Crystal  Space group  Method  Result
C6H12N10O3  P-1, #2  r2SCAN+rVV10  electrons per atom (filled shells, N 2p) 3.7; band centre from the valence band top (filled shells, N 2p) -4.85 eV
Al3Co2Mn  P4/mmm, #123  r2SCAN meta-GGA  electrons per atom (filled shells, Mn 3d) 5.9; band centre from the Fermi level (filled shells, Mn 3d) -2.40 eV; electrons per atom (filled shells, Co 3d) 8.1; band centre from the Fermi level (filled shells, Co 3d) -1.98 eV; electrons per atom (filled shells, Al 3p) 2.4; band centre from the Fermi level (filled shells, Al 3p) -4.22 eV
Na5Cu3(PO4)4  P-1  r2SCAN meta-GGA  electrons per atom (filled shells, Cu 3d) 9.1; band centre from the Fermi level (filled shells, Cu 3d) -2.65 eV; electrons per atom (filled shells, P 3p) 1.1; band centre from the Fermi level (filled shells, P 3p) -5.53 eV; electrons per atom (filled shells, O 2p) 5.1; band centre from the Fermi level (filled shells, O 2p) -3.41 eV
FeNiSn4  P4/mcc, #124  r2SCAN meta-GGA  electrons per atom (filled shells, Fe 3d) 6.9; band centre from the Fermi level (filled shells, Fe 3d) -2.54 eV; electrons per atom (filled shells, Ni 3d) 8.9; band centre from the Fermi level (filled shells, Ni 3d) -2.12 eV; electrons per atom (filled shells, Sn 5s) 1.5; band centre from the Fermi level (filled shells, Sn 5s) -7.30 eV
FeGa3Sc3Sn2  P-62m, #189  r2SCAN meta-GGA  electrons per atom (filled shells, Ga 4p) 2.3; band centre from the Fermi level (filled shells, Ga 4p) -3.45 eV; electrons per atom (filled shells, Sn 5s) 1.3; band centre from the Fermi level (filled shells, Sn 5s) -7.83 eV; electrons per atom (filled shells, Sn 5p) 3.1; band centre from the Fermi level (filled shells, Sn 5p) -2.74 eV
Ga4V5  I4/mmm, #139  r2SCAN meta-GGA  electrons per atom (filled shells, V 3d) 4.0; band centre from the Fermi level (filled shells, V 3d) -1.58 eV; electrons per atom (filled shells, Ga 4s) 1.1; band centre from the Fermi level (filled shells, Ga 4s) -7.02 eV; electrons per atom (filled shells, Ga 4p) 2.3; band centre from the Fermi level (filled shells, Ga 4p) -3.69 eV
La4SnAs2Se  P2/m  r2SCAN+rVV10  electrons per atom (filled shells, La 5d) 2.0; electrons per atom (filled shells, La 4f) 0.1; band centre from the Fermi level (filled shells, La 4f) -1.61 eV; electrons per atom (filled shells, Sn 5s) 1.4; band centre from the Fermi level (filled shells, Sn 5s) -6.49 eV; electrons per atom (filled shells, Sn 5p) 3.0
Cl8KRb4Tl3  R-3m, #166  r2SCAN+rVV10  electrons per atom (filled shells, Rb 4p) 6.0; band centre from the valence band top (filled shells, Rb 4p) -9.07 eV; electrons per atom (filled shells, K 3p) 6.0; band centre from the valence band top (filled shells, K 3p) -11.79 eV; electrons per atom (filled shells, Tl 6s) 1.9; band centre from the valence band top (filled shells, Tl 6s) -2.87 eV
diamminecadmium chloride  C2/m, #12  r2SCAN+rVV10  electrons per atom (filled shells, Cl 3p) 5.7; band centre from the valence band top (filled shells, Cl 3p) -1.26 eV
CoMn3Ti4  P4/mmm, #123  r2SCAN meta-GGA  electrons per atom (filled shells, Ti 3d) 3.0; band centre from the Fermi level (filled shells, Ti 3d) -1.88 eV; electrons per atom (filled shells, Mn 3d) 5.9; band centre from the Fermi level (filled shells, Mn 3d) -1.76 eV; electrons per atom (filled shells, Co 3d) 7.8; band centre from the Fermi level (filled shells, Co 3d) -2.27 eV
FMn5O9  P1, #1  r2SCAN+U+rVV10  electrons per atom (filled shells, Mn 3d) 4.8; band centre from the valence band top (filled shells, Mn 3d) -4.65 eV; electrons per atom (filled shells, O 2p) 4.9; band centre from the valence band top (filled shells, O 2p) -3.80 eV; electrons per atom (filled shells, F 2p) 5.6; band centre from the valence band top (filled shells, F 2p) -5.78 eV
Bi2SbZr4  I-42d, #122  r2SCAN meta-GGA  electrons per atom (filled shells, Sb 5s) 1.5; band centre from the Fermi level (filled shells, Sb 5s) -10.35 eV; electrons per atom (filled shells, Sb 5p) 3.6; band centre from the Fermi level (filled shells, Sb 5p) -3.70 eV
CoFeNb4  I422, #97  r2SCAN meta-GGA  electrons per atom (filled shells, Nb 4d) 4.3; band centre from the Fermi level (filled shells, Nb 4d) -2.07 eV; electrons per atom (filled shells, Fe 3d) 6.7; band centre from the Fermi level (filled shells, Fe 3d) -2.56 eV; electrons per atom (filled shells, Co 3d) 7.8; band centre from the Fermi level (filled shells, Co 3d) -2.40 eV
AsGeTe3  P-31m, #162  r2SCAN+rVV10  electrons per atom (filled shells, Ge 4s) 1.4; band centre from the valence band top (filled shells, Ge 4s) -9.77 eV; electrons per atom (filled shells, Ge 4p) 2.6; band centre from the valence band top (filled shells, Ge 4p) -4.92 eV; electrons per atom (filled shells, As 4s) 2.0; band centre from the valence band top (filled shells, As 4s) -10.72 eV
Bi2CoO8Ru  Cmmm, #65  r2SCAN+U  electrons per atom (filled shells, Bi 6s) 1.2; band centre from the valence band top (filled shells, Bi 6s) -9.82 eV; electrons per atom (filled shells, Bi 6p) 1.1; band centre from the valence band top (filled shells, Bi 6p) -5.41 eV; electrons per atom (filled shells, Co 3d) 7.1; band centre from the valence band top (filled shells, Co 3d) -3.15 eV
C2F3LiN4Pr2  C2/c, #15  r2SCAN meta-GGA  electrons per atom (filled shells, Pr 5d) 1.2; band centre from the valence band top (filled shells, Pr 5d) -4.09 eV; electrons per atom (filled shells, C 2p) 1.9; band centre from the valence band top (filled shells, C 2p) -4.47 eV; electrons per atom (filled shells, N 2p) 3.9; band centre from the valence band top (filled shells, N 2p) -2.79 eV
LaLuNi2Si4  Amm2, #38  r2SCAN meta-GGA  electrons per atom (filled shells, Lu 4f) 14; band centre from the Fermi level (filled shells, Lu 4f) -5.05 eV; electrons per atom (filled shells, Ni 3d) 8.9; band centre from the Fermi level (filled shells, Ni 3d) -2.59 eV; electrons per atom (filled shells, Si 3p) 2.9; band centre from the Fermi level (filled shells, Si 3p) -3.71 eV
MgSrZn3  P4_2/mmc, #131  r2SCAN meta-GGA  electrons per atom (filled shells, Zn 3d) 10; band centre from the Fermi level (filled shells, Zn 3d) -7.36 eV
Hg2CdSe3  Cc  r2SCAN+rVV10  electrons per atom (filled shells, Hg 5d) 10; band centre from the Fermi level (filled shells, Hg 5d) -6.54 eV; electrons per atom (filled shells, Cd 4d) 10; band centre from the Fermi level (filled shells, Cd 4d) -8.22 eV; electrons per atom (filled shells, Se 4p) 5.0; band centre from the Fermi level (filled shells, Se 4p) -2.41 eV
B4LaNb  P6/mmm, #191  r2SCAN meta-GGA  electrons per atom (filled shells, La 5d) 2.2; band centre from the Fermi level (filled shells, La 5d) -3.01 eV; electrons per atom (filled shells, La 4f) 0.3; band centre from the Fermi level (filled shells, La 4f) -1.85 eV; electrons per atom (filled shells, Nb 4d) 3.9; band centre from the Fermi level (filled shells, Nb 4d) -4.08 eV
Pd5Cu5Ag2  P-1  r2SCAN meta-GGA  electrons per atom (filled shells, Pd 4d) 9.5; band centre from the Fermi level (filled shells, Pd 4d) -2.50 eV; electrons per atom (filled shells, Cu 3d) 9.8; band centre from the Fermi level (filled shells, Cu 3d) -2.26 eV; electrons per atom (filled shells, Ag 4d) 9.8; band centre from the Fermi level (filled shells, Ag 4d) -4.75 eV
K3HgNi2F9  P-3m1  r2SCAN+U  electrons per atom (filled shells, K 3p) 6.0; band centre from the valence band top (filled shells, K 3p) -11.05 eV; electrons per atom (filled shells, Hg 5d) 9.9; band centre from the valence band top (filled shells, Hg 5d) -4.09 eV; electrons per atom (filled shells, Ni 3d) 8.1; band centre from the valence band top (filled shells, Ni 3d) -1.59 eV
C17H14O8  P-1, #2  r2SCAN+rVV10  electrons per atom (filled shells, C 2p) 2.5; band centre from the valence band top (filled shells, C 2p) -5.55 eV; electrons per atom (filled shells, H 1s) 0.7; band centre from the valence band top (filled shells, H 1s) -5.68 eV; electrons per atom (filled shells, O 2p) 4.4; band centre from the valence band top (filled shells, O 2p) -4.60 eV
Ga8SbAs7  F-43m  r2SCAN meta-GGA  electrons per atom (filled shells, Ga 4s) 1.1; band centre from the valence band top (filled shells, Ga 4s) -7.04 eV; electrons per atom (filled shells, Ga 4p) 1.9; electrons per atom (filled shells, Sb 5s) 1.4; band centre from the valence band top (filled shells, Sb 5s) -9.37 eV; electrons per atom (filled shells, Sb 5p) 3.4